DFT results

Crystal, Space group, Case, Functional, Calculated Eg [eV]
Mg3BN3, "P4/mmm, No. 123", (001) in-plane biaxial strain of -1%, mBJ, 1.38